Simulation summary

## gaseous BO(OH), name: hydroxooxoboron
ωB97X-D3(BJ) results
length of the shortest bond between central B and ligand O: 1.213 Å
maximum B–O distance (central atom to ligand): 1.328 Å
bond angle ∠(O–B–O): 178 degrees